Calculations on rutile-type iridium oxide (at 3 GPa) with GGA-PBEsol yield a ΔV/V0 of -0.997 %.

With GGA-PBEsol, we obtain for Zn2CaAs2 in P-3m1, trigonal (at 4 GPa) a ΔV/V0 of -5.374 %.

With GGA-PBEsol, we obtain for alpha-germanium telluride (at 3 GPa) a ΔV/V0 of -5.514 %.

With r²SCAN, we obtain for hcp lanthanum in P6_3/mmc, hexagonal (at 8 GPa) a ΔV/V0 of -23.34 %.

With GGA-PBEsol, we obtain for hcp yttrium in P6_3/mmc, hexagonal (at 1.5 GPa) a ΔV/V0 of -3.373 %.

Calculations on Hf2N2S in P-3m1 (at 3 GPa) with GGA-PBEsol yield a ΔV/V0 of -1.593 %.

Calculations on layered LCO in R-3m, rhombohedral (at 6 GPa) with GGA-PBEsol yield a ΔV/V0 of -3.464 %.

With GGA-PBEsol, we obtain for lanthanum scandate in P-6m2, hexagonal (at 3 GPa) a ΔV/V0 of -2.465 %.

Calculations on D022 vanadium trialuminide in I4/mmm, tetragonal (at 6 GPa) with r²SCAN yield a ΔV/V0 of -4.093 %.

With GGA-PBEsol, we obtain for α-alane (AlH3) (at 15 GPa) a ΔV/V0 of -20.65 %.

With GGA-PBEsol, we obtain for rhombohedral antimony in R-3m, rhombohedral (at 0.5 GPa) a ΔV/V0 of -1.160 %.

With r²SCAN, we obtain for Zn2CaSb2 in P-3m1, trigonal (at 0.5 GPa) a ΔV/V0 of -0.991 %.

With GGA-PBEsol, we obtain for zhangpeishanite (BaFCl) (at 6 GPa) a ΔV/V0 of -9.376 %.

Calculations on 3R-silver indium oxide (at 20 GPa) with GGA-PBEsol yield a ΔV/V0 of -12.13 %.

With GGA-PBEsol, we obtain for hexagonal tantalum diboride (at 2 GPa) a ΔV/V0 of -0.620 %.

With GGA-PBEsol, we obtain for calcium carbide in I4/mmm, tetragonal (at 5 GPa) a ΔV/V0 of -7.016 %.

Calculations on hexagonal ReB2 in P63/mmc (at 16 GPa) with GGA-PBEsol yield a ΔV/V0 of -4.112 %.

Calculations on wurtzite zinc selenide (at 0.5 GPa) with GGA-PBEsol yield a ΔV/V0 of -0.729 %.

Calculations on hcp Zn in P63/mmc (at 10 GPa) with GGA-PBEsol yield a ΔV/V0 of -9.764 %.

Calculations on Al3Pt2 in P-3m1, trigonal (at 5 GPa) with GGA-PBEsol yield a ΔV/V0 of -2.794 %.

With PBE+D3(BJ), we obtain for berndtite (tin disulfide) in P-3m1, trigonal (at 3 GPa) a ΔV/V0 of -7.227 %.

Calculations on ε-ZrH2 in I4/mmm (at 15 GPa) with GGA-PBEsol yield a ΔV/V0 of -8.755 %.

Calculations on CaCuO2 in P4/mmm (at 20 GPa) with GGA-PBEsol yield a ΔV/V0 of -11.73 %.

With GGA-PBEsol, we obtain for hcp cadmium (at 2 GPa) a ΔV/V0 of -2.922 %.